DFT results

- Ga substituting for As near the interface of Al2O3 with the cation-terminated In0.5Ga0.5As(001) surface, 2.6 Å into the In0.5Ga0.5As from interface 1, the upper cation-terminated (001) face of In0.5Ga0.5As against Al2O3, at a site bonded to 2 Ga + 2 In: TASK (remark: one site in one model; one charge is only metastable; includes a wider rearrangement of the stack; not converged with the cell's size; the same calculation in HSE06 missed its lab check) defect transition level (0/-1) above EV of In0.5Ga0.5As 1.10 eV, defect transition level (0/-2) above EV of In0.5Ga0.5As 0.95 eV